- amorphous gallium zinc oxide with an atomic Ga:Zn ratio of 2:1, O atom (bonded to 2 Ga and 1 Zn; 3.84 Å from the defect) at an O vacancy (charge +2; the missing O was bonded to 3 Ga; nearest metals Ga at 2.3 Å, Ga at 2.4 Å, Ga at 2.7 Å, Zn at 2.9 Å and Ga at 3.1 Å): HSE06 on r2SCAN geometries (remark: such values missed their lab check; a learned potential made the glass; includes a lasting rearrangement of the glass) ¹⁷O C_Q -4.98 MHz
- amorphous indium gallium oxide with an atomic In:Ga ratio of 1:2, O atom (bonded to 3 Ga; 2.39 Å from the defect) at interstitial H (charge -1; as H on metal; nearest metals Ga at 1.6 Å, Ga at 2.2 Å, Ga at 2.6 Å, In at 2.8 Å and Ga at 3.1 Å): LAK on r2SCAN geometries (remark: such values missed their lab check; a learned potential made the glass; usually not the lowest form at this charge) ¹⁷O C_Q 4.62 MHz
- amorphous In-Zn oxide (In:Zn = 5:1), O atom (bonded to 1 In and 2 Zn; 2.69 Å from the defect) at interstitial H (charge -1; as H on metal; nearest metals Zn at 1.7 Å, In at 2.2 Å, In at 2.4 Å, Zn at 3.1 Å and In at 3.1 Å): LAK on r2SCAN geometries (remark: such values missed their lab check; a learned potential made the glass; usually not the lowest form at this charge; includes a lasting rearrangement of the glass) ¹⁷O C_Q 2.75 MHz
- amorphous InGaZnO_x (In/Ga/Zn molar ratio 1/4/1), O atom (bonded to 1 In, 1 Ga and 1 Zn; 3.33 Å from the defect) at an O vacancy holding one H (charge -1; as H on metal; the missing O was bonded to 1 In, 1 Ga and 1 Zn; nearest metals Zn at 2.2 Å, Ga at 2.2 Å, In at 2.5 Å, Ga at 2.8 Å and Zn at 3.1 Å): DFT-r2SCAN (remark: such values missed their lab check; a learned potential made the glass; it may ionize in a larger cell; metals trap two of the electrons, and in HSE06 such forms are almost never as stable as charge +1) ¹⁷O C_Q 4.03 MHz, electric-field-gradient (EFG) asymmetry η 0.45
- amorphous indium gallium oxide with an atomic In:Ga ratio of 1:5, O atom (bonded to 1 In and 3 Ga; 3.89 Å from the defect) at an O vacancy (charge 0; the missing O was bonded to 1 In and 2 Ga; nearest metals In at 1.8 Å, Ga at 1.8 Å, Ga at 3.0 Å, Ga at 3.1 Å and Ga at 3.5 Å): LAK on r2SCAN geometries (remark: such values missed their lab check; a learned potential made the glass) ¹⁷O C_Q -2.31 MHz
- amorphous In-Ga-Zn oxide (In:Ga:Zn = 3:2:1), O atom (bonded to 1 In, 1 Ga and 1 Zn at 1.79 to 2.06 Å), defect-free, quenched sample 7: r2SCAN with semicore states (remark: such values missed their lab check; a learned potential made the glass) ¹⁷O C_Q 5.00 MHz
- amorphous Ga2O3, O atom (bonded to 3 Ga; 3.14 Å from the defect) at interstitial H (charge +1; as a hydroxyl; nearest metals Ga at 2.4 Å, Ga at 2.5 Å, Ga at 3.0 Å, Ga at 3.1 Å and Ga at 3.2 Å): HSE06 on r2SCAN geometries (remark: such values missed their lab check; a learned potential made the glass) ¹⁷O C_Q 6.17 MHz
- amorphous InGaZnO_x (In/Ga/Zn molar ratio 2/3/1), O atom (bonded to 2 In and 1 Ga; 2.61 Å from the defect) at an O vacancy holding one H (charge -1; as H on metal; the missing O was bonded to 2 In and 2 Ga; nearest metals In at 1.6 Å, In at 2.1 Å, Ga at 2.2 Å, Ga at 2.3 Å and Zn at 3.4 Å): LAK on r2SCAN geometries (remark: such values missed their lab check; a learned potential made the glass; metals trap two of the electrons, and in HSE06 such forms are almost never as stable as charge +1) ¹⁷O C_Q 4.01 MHz
- amorphous gallium zinc oxide with an atomic Ga:Zn ratio of 1:2, O atom (bonded to 4 Zn at 1.89 to 1.97 Å), sample 6, generated by quenching, no defect introduced: LAK on r2SCAN geometries (remark: such values missed their lab check; a learned potential made the glass) ¹⁷O C_Q -1.79 MHz
- amorphous gallium zinc oxide with an atomic Ga:Zn ratio of 1:5, O atom (bonded to 5 Zn at 2.00 to 2.31 Å), sample 5, generated by quenching, no defect introduced: LAK on r2SCAN geometries (remark: such values missed their lab check; a learned potential made the glass) ¹⁷O C_Q 4.33 MHz
- amorphous gallium zinc oxide with an atomic Ga:Zn ratio of 5:1, O atom (bonded to 2 Ga and 1 Zn; 3.90 Å from the defect) at interstitial H (charge -1; as a hydroxyl; nearest metals Ga at 2.3 Å, Zn at 2.4 Å, Ga at 2.6 Å, Ga at 3.1 Å and Zn at 3.2 Å): HSE06 on r2SCAN geometries (remark: such values missed their lab check; a learned potential made the glass; metals trap two of the electrons) ¹⁷O C_Q 5.54 MHz
- amorphous In-Ga oxide (In:Ga = 1:1), O atom (bonded to 2 In and 1 Ga at 1.87 to 2.12 Å), defect-free, quenched sample 5: r2SCAN with semicore states (remark: such values missed their lab check; a learned potential made the glass) ¹⁷O C_Q 6.09 MHz
- amorphous gallium zinc oxide with an atomic Ga:Zn ratio of 1:1, O atom (bonded to 2 Ga and 1 Zn; 3.21 Å from the defect) at interstitial H (charge -1; as H on metal; nearest metals Zn at 1.6 Å, Zn at 1.8 Å, Ga at 2.8 Å, Zn at 2.9 Å and Zn at 2.9 Å): DFT-r2SCAN (remark: such values missed their lab check; a learned potential made the glass; usually not the lowest form at this charge) ¹⁷O C_Q 4.52 MHz, electric-field-gradient (EFG) asymmetry η 0.39
- amorphous indium gallium oxide with an atomic In:Ga ratio of 2:1, O atom (bonded to 2 In and 2 Ga; to 1 In and 2 Ga without the defect; 3.27 Å from the defect) at interstitial H (charge -1; as a hydroxyl; nearest metals Ga at 2.5 Å, In at 2.5 Å, In at 2.9 Å, In at 2.9 Å and Ga at 2.9 Å): DFT-r2SCAN (remark: such values missed their lab check; a learned potential made the glass; metals trap two of the electrons, and in HSE06 such forms are almost never as stable as charge +1; includes a lasting rearrangement of the glass) ¹⁷O C_Q -1.50 MHz, electric-field-gradient (EFG) asymmetry η 0.79
- amorphous InGaZnO_x (In/Ga/Zn molar ratio 1/1/2), O atom (bonded to 2 In, 1 Ga and 1 Zn at 1.88 to 2.61 Å), sample 8, generated by quenching, no defect introduced: r2SCAN with semicore states (remark: such values missed their lab check; a learned potential made the glass) ¹⁷O C_Q 3.08 MHz
- amorphous InGaZnO_x (In/Ga/Zn molar ratio 5/1/3), O atom (bonded to 2 In and 1 Ga; 3.51 Å from the defect) at interstitial H (charge +1; as a hydroxyl; nearest metals In at 2.5 Å, Ga at 2.5 Å, Zn at 2.9 Å, In at 2.9 Å and In at 3.1 Å): HSE06 on r2SCAN geometries (remark: such values missed their lab check; a learned potential made the glass; includes a lasting rearrangement of the glass) ¹⁷O C_Q 5.16 MHz
- amorphous In-Ga-Zn oxide (In:Ga:Zn = 5:1:6), O atom (bonded to 1 In, 1 Ga and 2 Zn; 3.44 Å from the defect) at interstitial H (charge +1; as a hydroxyl; nearest metals In at 2.6 Å, Zn at 2.7 Å, In at 2.8 Å, In at 2.8 Å and Ga at 2.9 Å): LAK on r2SCAN geometries (remark: such values missed their lab check; a learned potential made the glass) ¹⁷O C_Q -1.63 MHz
- amorphous InGaZnO_x (In/Ga/Zn molar ratio 2/1/2), O atom (bonded to 2 In and 1 Ga at 1.81 to 2.18 Å), sample 5, generated by quenching, no defect introduced: LAK on r2SCAN geometries (remark: such values missed their lab check; a learned potential made the glass) ¹⁷O C_Q 4.30 MHz
- amorphous InGaZnO_x (In/Ga/Zn molar ratio 1/3/6), O atom (bonded to 2 Ga and 1 Zn; 3.64 Å from the defect) at interstitial H (charge +1; as a hydroxyl; nearest metals Ga at 2.2 Å, Zn at 2.3 Å, Zn at 2.3 Å, Zn at 2.7 Å and Zn at 2.8 Å): DFT-r2SCAN (remark: such values missed their lab check; a learned potential made the glass; includes a lasting rearrangement of the glass) ¹⁷O C_Q 4.95 MHz, electric-field-gradient (EFG) asymmetry η 0.08
- amorphous InGaZnO4 of low density (4.75 g/cm³), O atom (bonded to 1 In and 2 Zn; 3.27 Å from the defect) at an O vacancy with one H 4.3 Å away (charge +1; as H on metal; the missing O was bonded to 2 In and 1 Ga; the metals nearest to the vacant site are Ga at 1.9 Å, In at 2.4 Å, In at 2.9 Å, Zn at 3.3 Å and Zn at 4.0 Å): HSE06 on r2SCAN geometries (remark: such values missed their lab check; a learned potential made the glass) ¹⁷O C_Q 5.98 MHz
- amorphous indium zinc oxide with an atomic In:Zn ratio of 2:1, O atom (bonded to 3 In and 1 Zn; 3.66 Å from the defect) at an O vacancy holding two H (charge 0; as two H on metals; the missing O was bonded to 1 In and 2 Zn; nearest metals Zn at 2.0 Å, In at 2.1 Å, Zn at 2.3 Å, In at 3.4 Å and In at 3.4 Å): HSE06 on r2SCAN geometries (remark: such values missed their lab check; a learned potential made the glass) ¹⁷O C_Q 3.14 MHz
- amorphous indium zinc oxide with an atomic In:Zn ratio of 1:2, O atom (neighbours Zn at 2.00 Å (which has 3 O), Zn at 2.02 Å (4 O), In at 2.11 Å (4 O), In at 2.31 Å (6 O); 2.66 Å from the defect) at an O vacancy (charge 0; the missing O was bonded to 2 In and 2 Zn; nearest metals In at 1.8 Å, Zn at 1.8 Å, Zn at 2.5 Å, In at 2.7 Å and Zn at 3.1 Å): DFT-r2SCAN (remark: such values missed their lab check; a learned potential made the glass) ¹⁷O C_Q -1.70 MHz, electric-field-gradient (EFG) asymmetry η 0.32
- amorphous InGaZnO_x (In/Ga/Zn molar ratio 10/1/1), O atom (bonded to 2 In, 1 Ga and 1 Zn; 2.52 Å from the defect) at an O vacancy holding two H (charge 0; as two H on metals; the missing O was bonded to 2 In and 1 Ga; nearest metals In at 1.8 Å, In at 2.1 Å, Ga at 2.9 Å, In at 3.2 Å and In at 3.5 Å): LAK on r2SCAN geometries (remark: such values missed their lab check; a learned potential made the glass) ¹⁷O C_Q 2.85 MHz
- amorphous InGaZnO_x (In/Ga/Zn molar ratio 3/1/1), O atom (bonded to 1 In and 3 Ga at 1.93 to 2.41 Å), sample 7, generated by quenching, no defect introduced: r2SCAN with semicore states (remark: such values missed their lab check; a learned potential made the glass; the sign means little, as η is near 1) ¹⁷O C_Q -2.03 MHz